DFT results

We ran HSE06 with spin-orbit coupling where it matters, over all directions on wurtzite ZnO [P63mc] and found that its conduction-band effective mass is 0.25 m₀. As measured, it has an electron mass of 0.24 m_e (wurtzite).
We ran r2SCAN, without spin-orbit coupling, over all directions on cubic CdO2 [Pa-3] and found that its conduction-band effective mass is 2.51 m₀.
We ran HSE06 with spin-orbit coupling where it matters, over all directions on strontium tellurite [P2<sub>1</sub>/c] and found that its conduction-band effective mass is 1.28 m₀.
We ran HSE06 with spin-orbit coupling where it matters, over all directions on ScGaO3 [C2/m] and found that its conduction-band effective mass is 0.45 m₀.
We ran r2SCAN+rVV10 on Ba2CdGe2O7 [P-421m] and found that its conduction-band effective mass is 0.40 m₀.
We ran r2SCAN, over all directions on HgP2 [P63/mmc] and found that its conduction-band effective mass is 0.23 m₀.
When In2S3 [R-3c] is calculated with r2SCAN+rVV10, without spin-orbit coupling, over all directions, the conduction-band effective mass is 0.11 m₀.
When inverse spinel Zn2SnO4 [Imma] is calculated with r2SCAN+rVV10, the conduction-band effective mass is 0.25 m₀. Measurements on Zn2SnO4 (Fd-3m) find an electron mass of 0.23 m_e.
When PbMgCdO4 [Imma] is calculated with r2SCAN+rVV10, the conduction-band effective mass is 0.23 m₀.
When scheelite hafnium germanate is calculated with HSE06 with spin-orbit coupling where it matters, over all directions, the conduction-band effective mass is 0.83 m₀.
We ran HSE06 with spin-orbit coupling where it matters, over all directions on Zr<sub>3</sub>O<sub>3</sub>N<sub>2</sub> [Cmcm] and found that its conduction-band effective mass is 0.94 m₀.
When lithium chloride [P6<sub>3</sub>mc] is calculated with r2SCAN+rVV10, the conduction-band effective mass is 0.53 m₀.